| compound | space group | case | method | remark | result |
|---|---|---|---|---|---|
| Cs3FI2 | P-3m1 | on the lattice of Cs3FBr2 | PBEsol | - | theoretical electronic band gap 3.97 eV |
| Au3B2Ba | P6/mmm | - | TM | - | mean density of states in a window of roughly ±0.2 eV centred on EF 0.384 states/eV per atom |
| ordered MoS0.5SeTe0.5 | Pm | -1% biaxial strain in the (001) plane | SevenNet-l3i5+D3(BJ) (machine-learned potential) | - | strain-induced change in total energy 2.355 meV per atom; average in-plane normal stress (+ tensile, − compressive) -1.889 GPa |
| GaTa | Cmcm | - | WC | - | mean density of states in a window of roughly ±0.2 eV centred on EF 0.230 states/eV per atom; ⟨vF⟩ 4.952 10⁵ m/s |
| Y3Sc2GaN6 | P4/mmm | - | HSE12 | - | cell volume per atom 12.8 Å^3/atom |
| BaBiO6SbSr | Cm | - | r²SCAN+D3(BJ)-ATM | - | ΔEf -2.27 eV/atom |
| HgMgSe3Zn | Cm | - | PET-OMAD-S (machine-learned potential) | - | bulk modulus B0 52 GPa |
| Ti2CuPtGa2 | P-6m2 | - | OFR2 | - | mean density of states in a window of roughly ±0.2 eV centred on EF 0.782 states/eV per atom |
| F3K2Li | C2/c | - | HSE06 | - | theoretical density 2.410 g cm⁻³; mean NN distance 2.198 Å; a 6.260 Å; cell parameter along the b axis 11.36 Å; lattice constant c 5.810 Å; angle β between the conventional lattice vectors a and c 108.6 degrees |
| WPO4 | Amm2 | - | HSE12s | - | cell volume per atom 15.3 Å^3/atom |
| Ca3InO | Pm-3m | at 2 GPa | LDA | - | theoretical electronic band gap 0.00 eV |
| Cd2MgS6Zn3 | P3m1 | - | PET-MAD-S 1.6 (machine-learned potential) | - | shear modulus (VRH average) 22.59 GPa; isotropic Young's modulus in the Voigt–Reuss–Hill (VRH) scheme 60.74 GPa; stiffness matrix element C11 94.17 GPa; stiffness matrix element C12 50.07 GPa; stiffness matrix element C13 44.90 GPa; stiffness matrix element C33 120.3 GPa |
| AgAuF6 | P312 | - | SevenNet-0 (machine-learned potential) | - | cell volume per atom 15.0 Å^3/atom |
| ordered Cd0.25Zn0.75Se0.25Te0.75 | R3m | - | PBEsol | - | cell volume per atom 27.9 Å^3/atom |
| ordered Cd0.2Hg0.2Zn0.6S | R3m | - | r²SCAN | - | a 3.934 Å; lattice constant c 48.99 Å; theoretical density 5.080 g cm⁻³; mean NN distance 2.373 Å |
| SnSi3 | Cmcm | -3% biaxial strain in the (001) plane | PET-OMAD-S (machine-learned potential) | - | cell volume per atom 22.4 Å^3/atom |
| Hf2MgSn | P4/mmm | - | PBEsol | without LO-TO splitting | ω_max(Γ) 267 cm-1 |
| BeO | P42/mnm | -2% biaxial strain in the (110) plane | PET-OMat-S (machine-learned potential) | - | strain-induced change in total energy 8.639 meV per atom; average in-plane normal stress (+ tensile, − compressive) -9.800 GPa |
| CdCuMgPbTe4 | P2/m | - | PBEsol | - | bulk modulus B0 43 GPa |
| BaFNiP | P4/nmm | +1.6% biaxial strain in the (001) plane | PBEsol | without LO-TO splitting | ω_max(Γ) 326 cm-1 |
| hexagonal GST-147 | - | -0.75% uniaxial strain along [11-20] | HSE06 | - | theoretical lowest direct band-gap energy E_dir 0.540 eV |
| La3YS6 | P3m1 | - | PBEsol | - | cell volume per atom 24.8 Å^3/atom |
| FH3K4 | I4/mmm | at 1.5 GPa | r²SCAN | - | low-frequency dielectric constant 6.0 |
| MgSbS2Br | C2/m | - | r²SCAN | without LO-TO splitting | ω_max(Γ) 341 cm-1 |